At the r²SCAN level, In on the Ti site in rutile TiO2 shows a QTAIM charge of the In atom with the defect in the -1 charge state of 2.05 e.

According to r²SCAN, In on the Zr site in m-ZrO2 has a QTAIM charge of the In atom with the defect in the -1 charge state of 2.03 e.